the monocation [Ga(C2H3O2)2(H2O)4]⁺ in water solution (octahedral, singlet, ligand bound by 2 carboxyl O; ligand, in any protonation state: acetate) was studied in ωB97M-V/SMD//B3LYP-D4 with no outer waters, where its WBI(Ga–O_carboxyl) equals 0.48, its smallest Wiberg bond order among the Ga–OH2 bonds equals 0.36 and its largest Ga–water Wiberg bond order equals 0.39. aqueous [Ga(C3H7NO2)(OH)(H2O)4]²⁺ (octahedral, singlet, ligand bound by 1 carboxyl O, protonated at amine N; ligand, in any protonation state: β-alaninate) was studied in ωB97M-V/SMD//B3LYP-D4 with no outer waters, where its WBI(Ga–O_carboxyl) equals 0.45, its Ga-OH bond order (Wiberg) equals 0.61, its smallest Wiberg bond order among the Ga–OH2 bonds equals 0.36 and its largest Ga–water Wiberg bond order equals 0.38. Ga(C6H4NO2)(H2O)4²⁺ (aq) (octahedral, singlet, ligand bound by 1 carboxyl O and 1 ring N; ligand, in any protonation state: picolinate) was studied in ωB97M-V/SMD//B3LYP-D4 with no outer waters, where its WBI(Ga–O_carboxyl) equals 0.47, its Wiberg bond index (WBI) for Ga–N(ligand ring) equals 0.44, its smallest Wiberg bond order among the Ga–OH2 bonds equals 0.37 and its largest Ga–water Wiberg bond order equals 0.40.